Calculated properties

tetragonal SrLaFe$_{2}$O$_{5}$ in P4/mmm | PET-OMat-S (machine-learned potential) | lowest q = 0 optical phonon frequency ν$_{opt}$ (minus sign if imaginary): 30.94 cm⁻¹
HfAuAg in I4mm | MACE-MPA-0 (machine-learned potential) | lowest q = 0 optical phonon frequency ν$_{opt}$ (minus sign if imaginary): 104.3 cm⁻¹
orthorhombic Ce$_{2}$Ag$_{2}$O$_{2}$TeS in Imma | MACE-MPA-0 (machine-learned potential) | lowest q = 0 optical phonon frequency ν$_{opt}$ (minus sign if imaginary): -37.44 cm⁻¹
tetragonal Bi$_{2}$S$_{2}$Te in I4/mmm | GGA-PBEsol | lowest q = 0 optical phonon frequency ν$_{opt}$ (minus sign if imaginary): -49.95 cm⁻¹ | R at 589 nm: 59.77 % | refractive index at 589 nm: 4.956 | extinction coefficient at 589 nm: 3.715 | refractive index at 193 nm: 1.360 | extinction coefficient at 193 nm: 1.906
tetragonal Mg$_{3}$AuAg$_{2}$ in P4/mmm | SevenNet-0 (machine-learned potential) | lowest q = 0 optical phonon frequency ν$_{opt}$ (minus sign if imaginary): 58.00 cm⁻¹
triclinic C$_{6}$H$_{4}$ClNO$_{2}$ in P1, under 6 GPa pressure | PET-OMat-S+D3(BJ) (machine-learned potential) | lowest q = 0 optical phonon frequency ν$_{opt}$ (minus sign if imaginary): 101.7 cm⁻¹
CsCuBr3 in P63/mmc | MACE-MPA-0 (machine-learned potential) | lowest q = 0 optical phonon frequency ν$_{opt}$ (minus sign if imaginary): -50.87 cm⁻¹
tetragonal Sr$_{2}$TiPt$_{4}$Ga$_{3}$ in P$\bar{4}$m2 | SevenNet-l3i5 (machine-learned potential) | lowest q = 0 optical phonon frequency ν$_{opt}$ (minus sign if imaginary): 42.10 cm⁻¹
trigonal Pd$_{2}$AuCuSn$_{4}$ in P$\bar{3}$m1 | GGA-PBEsol | lowest q = 0 optical phonon frequency ν$_{opt}$ (minus sign if imaginary): 59.98 cm⁻¹
tetragonal WCo$_{4}$Al$_{3}$ in I4/mmm | EAM (force field) | lowest q = 0 optical phonon frequency ν$_{opt}$ (minus sign if imaginary): 87.63 cm⁻¹
rhombohedral V$_{2}$InN in R3m | PET-OMAD-S (machine-learned potential) | lowest q = 0 optical phonon frequency ν$_{opt}$ (minus sign if imaginary): 94.03 cm⁻¹
tetragonal RuFe$_{3}$Ga$_{4}$ in P4/mmm | GGA-PBEsol | lowest q = 0 optical phonon frequency ν$_{opt}$ (minus sign if imaginary): 92.08 cm⁻¹
Tl2WBr6 in Fm-3m | HSE06 | lowest q = 0 optical phonon frequency ν$_{opt}$ (minus sign if imaginary): -245.5 cm⁻¹
orthorhombic Ta$_{2}$AgCo$_{3}$Ni$_{2}$ in Cmmm | HSE06 | lowest q = 0 optical phonon frequency ν$_{opt}$ (minus sign if imaginary): 106.7 cm⁻¹
trigonal Nb$_{10}$Pb$_{7}$ in P$\bar{3}$1m | HSE06 | lowest q = 0 optical phonon frequency ν$_{opt}$ (minus sign if imaginary): 45.16 cm⁻¹
hexagonal ordered PbSe$_{0.8}$Te$_{0.2}$ in P$\bar{6}$m2 | PET-OMat-S (machine-learned potential) | lowest q = 0 optical phonon frequency ν$_{opt}$ (minus sign if imaginary): -27.00 cm⁻¹
tetragonal CoPt$_{6}$In in P4/mmm | MACE-MPA-0 (machine-learned potential) (remark: not the ground state) | lowest q = 0 optical phonon frequency ν$_{opt}$ (minus sign if imaginary): 72.75 cm⁻¹
tetragonal Y$_{2}$TaNbPb$_{2}$ in P$\bar{4}$m2 | HSE03 | lowest q = 0 optical phonon frequency ν$_{opt}$ (minus sign if imaginary): 62.20 cm⁻¹
wolframite indium tantalate in P2/c | GGA-PBEsol | lowest q = 0 optical phonon frequency ν$_{opt}$ (minus sign if imaginary): 106.2 cm⁻¹ | one-third of the trace of the high-frequency dielectric tensor: 4.936 | directionally averaged long-wavelength refractive index: 2.222
Zr2TiMo9 in Immm | SevenNet-l3i5 (machine-learned potential) | lowest q = 0 optical phonon frequency ν$_{opt}$ (minus sign if imaginary): 86.17 cm⁻¹
orthorhombic ZrZnInAl in Pmmm | GGA-PBEsol | lowest q = 0 optical phonon frequency ν$_{opt}$ (minus sign if imaginary): 123.2 cm⁻¹
monoclinic C$_{2}$H$_{4}$N$_{2}$S$_{2}$ in P2$_{1}$/c | vdW-DF-cx | lowest q = 0 optical phonon frequency ν$_{opt}$ (minus sign if imaginary): 67.14 cm⁻¹
AsSI in P-1 | rVV10 | lowest q = 0 optical phonon frequency ν$_{opt}$ (minus sign if imaginary): 53.71 cm⁻¹
HfZr4N5 in I4/mmm | GGA-PBEsol | lowest q = 0 optical phonon frequency ν$_{opt}$ (minus sign if imaginary): 102.5 cm⁻¹